{"formula": "abstraction TS for ReCl₅(g) + CH₃(g) → ReCl₄(g) + CH₃Cl(g)", "case": "S = 3/2", "xc": "ωB97X-D3(BJ)", "distance between the Re and Cl atoms of the bond being broken [Å]": 2.20, "MBO of the breaking Re–Cl bond": 1.15, "bond-forming C···Cl distance [Å]": 2.55, "Mayer bond order (MBO) of the C–Cl bond being formed": 0.18}